[r2SCAN meta-GGA] tetragonal MoCr3Rh4 (space group I4/mmm): states at the Fermi level per eV per atom of its element (Mo 4d) = 0.94, states at the Fermi level per eV per atom of its element (Cr 3d) = 0.80, states at the Fermi level per eV per atom of its element (Rh 4d) = 0.51
[r2SCAN+rVV10] monoclinic SrCuVTe3 (space group P2_1/m): states at the Fermi level per eV per atom of its element (Sr 4d) = 0.075, states at the Fermi level per eV per atom of its element (Cu 3d) = 0.18, states at the Fermi level per eV per atom of its element (V 3d) = 1.57, states at the Fermi level per eV per atom of its element (Te 5s) = 0.005, states at the Fermi level per eV per atom of its element (Te 5p) = 0.30